Calculated properties

carbon on oxygen's site with extra fluorine near the interface of amorphous SiO₂ on amorphous InGaZnO₄, model 2 (6.6 Å into the amorphous InGaZnO4 from interface 1) was studied in r²SCAN (remark: one site in one model; includes a wider rearrangement of the stack; an unsure charge correction; not checked against measurements), where its binding energy relative to interstitial F 7.0 Å into amorphous InGaZnO₄, bound positive, Fermi level at the amorphous InGaZnO₄ valence band edge equals 0.02 eV, its fluorine binding energy with respect to interstitial F 7.0 Å into amorphous InGaZnO₄ (positive = bound), Fermi level in the middle of the amorphous InGaZnO₄ band gap equals 0.57 eV and its fluorine binding energy with respect to interstitial F 7.0 Å into amorphous InGaZnO₄ (positive = bound), Fermi level at the conduction-band minimum of amorphous InGaZnO₄ equals 0.57 eV.

Within detailed balance with unit sticking on RPBE//rev-vdW-DF2, atomic Cl adsorbed on Si-terminated Mo3Si(110) (remark: the same calculation in rev-vdW-DF2 missed its lab check on binding energies) is found to have a log10 of the rate constant for desorption in s⁻¹ at 200 °C of -16.0, a log10 of the rate constant for desorption in s⁻¹ at 300 °C of -10.7 and a log10 of the rate constant for desorption in s⁻¹ at 400 °C of -7.1.

a free-standing (01-11) film of 6 cation layers cut from hexagonal (P-3m1) La2O3 (indexed on a 3.9 × 3.9 × 6.1 Å cell, 2×1 cell, with 5 H2O taken up on each face per 55 Å² cell) was studied in r2SCAN+rVV10 (remark: not checked against measurements), where its ⟨q_Bader⟩ of cations in cation layer 1 (surface layer = 1, average of both faces) equals 2.15 e, its ⟨q_Bader⟩ of cations in cation layer 2 (surface layer = 1, average of both faces) equals 2.09 e and its ⟨q_Bader⟩ of cations in cation layer 3 (surface layer = 1, average of both faces) equals 2.08 e.

Within HSE06-D3(BJ)//r2SCAN+rVV10 with a CCSD(T) cluster correction, the reaction SiH2* → Si* + H2(g) (elimination from an adsorbed fragment; the group's H leaves with one of its own H atoms) bridging the two atoms of one dimer (Si and Si) on H-terminated Si(001)-(2×1) except at the reaction site (2.36 nm² cell) (remark: not checked against measurements) is found to have a reaction energy to the separated products of 1.63 eV, an energy of reaction to the adsorbed products (desorption not included) of 1.60 eV and a ΔE_des of the gaseous product of 0.04 eV.

A surface O atom (bonded to Si, and to Si of the adsorbate; 0.4 Å below the adsorbate-free surface's top heavy atom) beside the adsorbed product of the step O-SiH2I* + H2O → O-SiH2(OH)* + HI (earlier: SiH2I2 binds at O-H and loses I as HI) on a-SiO₂ (4.1 OH/nm²) (coverage 0.69 per nm²) was studied in r2SCAN+rVV10 (remark: one small patch, and a learned potential made the glass; the surface is metastable, as it has a lower form; the product may have lower forms), where its d(O–Si) equals 1.61 Å and its O–Si(ads) bond length equals 1.64 Å.

Within HISS, a vacancy on the N sublattice next to Si substituting for Ga in gallium nitride GaN (net spin 1 μB at charge +1 and 0 μB at charge 0) (remark: the pair isn't bound at some charges; such values missed their lab check) is found to have a Franck–Condon relaxation energy in charge state +1 after a vertical transition from charge state 0 of 1.10 eV, a Huang–Rhys factor for lattice relaxation after the charge-state change 0 → +1, evaluated in charge state +1 of 47, a 1D effective phonon energy ħΩ, charge +1, +1/0 CCD of 21 meV, a Franck–Condon relaxation energy in charge state 0 after a vertical transition from charge state +1 of 0.86 eV, a Huang–Rhys factor for lattice relaxation after the charge-state change +1 → 0, evaluated in charge state 0 of 32 and a 1D effective phonon energy ħΩ, charge 0, +1/0 CCD of 24 meV.

Zr5AgPb3 (space group P63/mcm) (r2SCAN structure) was studied in r2SCAN + Boltzmann transport with a constant mean free path (remark: not checked against measurements), where its orbital MR (B ⊥ I, Bλ = 100 T nm, three-axis average) equals 4.7 %, its orbital MR (B ⊥ I, Bλ = 1000 T nm, three-axis average) equals 94 %, its orbital Δρ∥/ρ0 averaged over three axes at Bℓ = 100 T·nm equals 2.5 % and its orbital Δρ∥/ρ0 averaged over three axes at Bℓ = 1000 T·nm equals 37 %.

Carbon trapped by the rhodium vacancy in Rh-Al compound RhAl (space group Pm3̄m, No. 221) (C next to 4 Al and 1 Rh) was studied in r²SCAN, where its lowest of the three local vibrational mode energies of C (host atoms fixed) equals 54 meV, its ħω_2 of C in the frozen host (ω1 ≤ ω2 ≤ ω3) equals 77 meV and its ħω_max of the three C modes (fixed host) equals 77 meV.